When the (001) surface of orthorhombic Bi2Se3 (Pnma) (22.9 Å film) is calculated with GGA-PBE, the electron affinity is 4.39 eV.
When a (100)-oriented TiZrSi2 surface (Pmn2_1) (3.7 Å thick film) is calculated with GGA-PBEsol, the surface energy is 2.13 J/m².